A copper interstitial in α-alumina (net spin 0 μB at charge +1 and 1 μB at charge 0) was studied in r²SCAN (remark: one charge is never the lowest (negative U); such values missed their lab check), where its relaxation energy in charge state +1, from the equilibrium geometry of charge state 0 equals 1.94 eV, its Huang–Rhys factor S for relaxation in charge state +1 from the geometry of charge state 0 equals 58, its ħΩ (charge +1, +1/0 configuration coordinate) equals 29 meV, its ħΩ (charge 0, +1/0 configuration coordinate) equals 26 meV and its emission FWHM at 0 K for hole capture in charge state 0 equals 0.65 eV.
Within DD-r²SCAN, a pair made of an oxygen interstitial and a hydrogen interstitial in β-gallium oxide (C2/m) (net spin 0 μB at charge +1 and 1 μB at charge 0) (remark: a lower electronic state was found; one charge is never the lowest (negative U); from an extrapolated curve; such values missed their lab check) is found to have a relaxation energy in charge state 0, from the equilibrium geometry of charge state +1 of 5.71 eV.
Within DD-r²SCAN, S on O's site next to a vacancy of O in monoclinic HfO2 (P21/c) (on the O site with 3 Hf neighbours at a mean 2.08 Å and the O site with 3 Hf neighbours at a mean 2.08 Å, net spin 1 μB at charge +3 and 0 μB at charge +2, in a metastable form at charge +3) (remark: it has rearranged away from the named sites; one charge is never the lowest (negative U); such values missed their lab check) is found to have a relaxation energy in charge state +3, from the equilibrium geometry of charge state +2 of 1.04 eV, a Huang–Rhys factor S for relaxation in charge state +3 from the geometry of charge state +2 of 33, a ħΩ (charge +3, +3/+2 configuration coordinate) of 25 meV, a relaxation energy in charge state +2, from the equilibrium geometry of charge state +3 of 1.28 eV, a Huang–Rhys factor S for relaxation in charge state +2 from the geometry of charge state +3 of 39 and a ħΩ (charge +2, +3/+2 configuration coordinate) of 28 meV.